Task: estimate the RPBE//rev-vdW-DF2 result for the cyclo[C(CH2CH)CH(O)CHCHCHCH] surface species on ruthenium (10-11) (remark: the same calculation in rev-vdW-DF2 missed its lab check).
Answer: formation energy (gas-phase references: CH4, H2O, H2) 9.61 eV

Task: estimate the r2SCAN+rVV10 result for Hf(MeCp)2Me(OMe) adsorbed on amorphous SiO2 with 4.1 F per nm² (coverage 0.69 × 10¹⁴ cm⁻², molecular state) (remark: not checked against measurements; partly dissociated, with a bond stretched by over 18%; one small patch, and a learned potential made the glass; the surface is metastable, as it has a lower form).
Answer: adsorption energy, negative when adsorption is favourable -0.87 eV

Task: estimate the rev-vdW-DF2 result for OH adlayer/MoSi2(10-11) (hexagonal phase, Si-terminated) (cell cross-section 1.07 nm^2) (remark: lies above a mixture of thinner and denser layers in rev-vdW-DF2).
Answer: work function Φ at 5.6 nm⁻² 4.08 eV and adsorbate Bader charge, averaged over the adlayer, at 5.6 adsorbates/nm² -0.81 e

Q: What does r2SCAN with semicore states give for an In atom (bonded to 4 O at 2.05 to 2.10 Å) in underdense amorphous InGaZnO4 of density 4.75 g/cm³ (pristine structure from quench run 8) (remark: such values missed their lab check, which had only other elements; a learned potential made the glass; the sign means little, as η is near 1)?
A: The ¹¹⁵In nuclear quadrupole coupling constant (C_Q) is 154 MHz.

Q: What does r2SCAN+rVV10 give for the reaction OH* + MeSO3H → O3SMe* + H2O (surface group's replacement) on β-phase Ga2O3(010) surface after hydroxylation, with areal densities of 5.8 nm⁻² for terminal OH and 5.8 nm⁻² for bridging OH (periodic surface cell, 1.37 nm²)?
A: The ZPE contribution to the adsorption energy of the precursor state before reaction is 0.03 eV and the zero-point vibrational energy (ZPVE) correction to the reaction energy between separated reactants and separated products is -0.06 eV.

Q: What does LDA on r2SCAN+rVV10 geometries give for a free-standing (010) film of 4 cation layers cut from monoclinic (P21/c) Hf0.5Zr0.5O2 (Hf and Zr in alternate planes, bare) (remark: not checked against measurements; the film left that phase as it relaxed, and what it became depends on the search)?
A: The surface excess energy per unit area relative to the parent crystal, averaged over both sides is 1.473 J m⁻², the energy above the bulk monoclinic (P21/c) polymorph is 610.4 meV per cation and the abs. face-to-face vacuum-level offset is 0.00 eV.

Q: What does PBEsol on r2SCAN+rVV10 geometries give for a (001)-oriented SrTiO3/BaTiO3 perovskite superlattice (1 and 3 cation planes in turn, stress-free, space group Cm, pseudocubic axes a ≤ b) (remark: not checked against measurements)?
A: The ⟨Z*aa⟩ of Ti is 6.45 e, the mean Born effective charge Z*bb of Ti is 6.45 e, the avg. Ti Born effective charge (BEC, cc component) is 6.37 e, the ⟨Z*aa⟩ of O is -3.06 e, the mean Born effective charge Z*bb of O is -3.06 e and the avg. O Born effective charge (BEC, cc component) is -3.04 e.

Task: estimate the DFT-r2SCAN result for a near-interface Si dangling bond backed by three N, Si3N4 on the polar faces of Al0.25Ga0.75N (1.0 Å into the amorphous Si3N4 from interface 2, the N face, (000-1), of Al0.25Ga0.75N against Si3N4, total charge 0, reaction: Si• + H2 → Si-H + H) (remark: one path at one site in one model; the products have a lower arrangement; not checked against measurements).
Answer: activation energy for the reverse reaction, Ea,r 0.13 eV and energy of the final state relative to the initial state 0.44 eV

Task: estimate the a collision-limit estimate on ωB97M-V//PBE0-D3(BJ) result for the gas-phase reaction AgH → Ag + H (remark: not checked against measurements).
Answer: log10 k∞ (s⁻¹), upper bound, 200 °C -10.9, log10 k∞ (s⁻¹), upper bound, 300 °C -6.4 and log10 k∞ (s⁻¹), upper bound, 400 °C -3.2

Task: estimate the scalar-relativistic MP2 result for a two-atom system of uncharged F and Sr in free space (lowest-energy state found, with respect to the isolated atoms) (remark: not checked against measurements).
Answer: interatomic potential at 1.6 Å -2.175 eV and interatomic potential at 1.8 Å -4.853 eV

Task: estimate the r2SCAN+rVV10 result for polar orthorhombic (Pca21) ZrO2 with Y on 6.25% of the cation sites, compensating vacancies on 1.56% of the O sites and uncompensated vacancies on 3.12% of the O sites (stress-free, one quasi-random Zr30Y2O61 cell) (remark: not checked against measurements).
Answer: computed electronic band gap (counting any defect levels) 1.16 eV

Q: What does r2SCAN+rVV10 give for one Ag atom on free-standing pristine monolayer WSe2 in the 1H phase, under 6% biaxial tension (remark: not checked against measurements)?
A: The activation energy for penetration of the sheet from the site where it lands is 1.74 eV.